Simulation summary

| Formula | System | Functional | ¹¹B isotropic HFCC [MHz] | A_dip(¹¹B) (A∥ = A_iso + 2A_dip) [MHz] | Boron-11 quadrupole coupling constant (QCC) [MHz] | Voronoi atomic spin population ρ [electrons] |
|---|---|---|---|---|---|---|
| c-boron nitride | Be_B-C_N pair, charge -1, spin 1/2, about C3v symmetry, nucleus: B with 4 N at 1.56 to 1.57 Å, 2.85 Å from the atom with the most spin, mean of 3 alike | PBEsol on HSE06 geometries | -1.62 | 0.74 | -0.10 | -0.001 |